First-principles data

When the (100) face of magnesium mercury telluride MgHg2Te3 in No. 44 (9.2 Å film) is calculated with HSE06, the EA is 3.9 eV.
We ran HISS on CsCaSbBr6(11-20) in No. 149 (11.0 Å film) and found that its EA is 3.5 eV.
We ran r2SCAN on the (10-10) surface of Cs2PbCl6 in P-3m1 (6.3 Å film) and found that its EA is 4.7 eV.
When the (010) face of barium scandium gold sulfide BaScAuS3 in No. 11 (9.8 Å film) is calculated with LDA, the EA is 4.2 eV.
When the (010) face of magnesium zinc oxide Mg2ZnO3 in No. 40 (7.9 Å film) is calculated with PBEsol, the EA is 3.4 eV.
When a two-dimensional structure of SnPtS3Se in No. 8 (1 layer) is calculated with HISS+SOC (remark: doubtful), the EA is 4.5 eV.
When GaAlNP(110) in No. 26 (15.2 Å film) is calculated with OFR2, the EA is 4.1 eV.
We ran r2SCAN on the (11-20) surface of CsPdO6I in P312 (10.3 Å film) and found that its EA is 5.6 eV.
We ran HISS+SOC on the (010) surface of Bi2Se2Te in Immm (8.7 Å film) and found that its EA is 5.2 eV.
We ran HSE06+D3 on a sheet of HfTe5 in Cm (1 layer) and found that its EA is 4.2 eV.
When the (010) face of indium aluminum selenide InAlSe2 in No. 9 (4.3 Å film) is calculated with LDA, the EA is 3.6 eV.
When the (11-20) face of potassium telluride KTe in No. 194 (5.6 Å film) is calculated with HSE12, the EA is 1.8 eV.